Calculated properties

| Crystal | Method | Remark | Differential formation energy per atom of monolayer 1, unstrained bulk metal reference (wetting if negative) [eV] | Formation energy per atom of monolayer 2 relative to the unstrained bulk metal [eV] | Formation energy per atom of monolayer 3 relative to the unstrained bulk metal [eV] | Δγ for the first monolayer, bulk-metal reference [J/m2] | Binding energy per atom of the first monolayer relative to free atoms (positive = bound) [eV] |
|---|---|---|---|---|---|---|---|
| pseudomorphically strained Cu thin film on an adsorbate-free TiN(100) substrate | r2SCAN+rVV10 | this method missed its lab check on wetting | 1.10 | -0.25 | 0.09 | 1.97 | 3.04 |
| pseudomorphically strained Al thin film on an adsorbate-free TiC(100) substrate | DFT-PBEsol | the same calculation in r2SCAN+rVV10 missed its lab check on wetting | -0.32 | -0.11 | 0.27 | -0.55 | 4.13 |